First-principles data

When TaMg2Ag3O6 (No. 12) is calculated with the study of doping limits (r2SCAN, against HSE06's band edges), the p-type pinning energy relative to the VBM is 0.17 eV and the n-type doping limit below the conduction band minimum is 0.75 eV.
When Zn2CdMgSe4 (No. 82) is calculated with the study of doping limits (r2SCAN, against HSE06's band edges), the p-type pinning energy relative to the VBM is -0.10 eV, the n-type doping limit below the conduction band minimum is -0.29 eV and the max(n-type doping limit below CBM, p-type doping limit above VBM) is -0.10 eV.
When In2SiO4F2 (No. 62) is calculated with the study of doping limits (r2SCAN, against HSE06's band edges), the p-type pinning energy relative to the VBM is 1.90 eV and the n-type doping limit below the conduction band minimum is -0.52 eV.
When Cs2GeSb2 (No. 72) is calculated with the study of doping limits (r2SCAN, against HSE06's band edges), the p-type pinning energy relative to the VBM is -0.47 eV and the n-type doping limit below the conduction band minimum is -0.39 eV.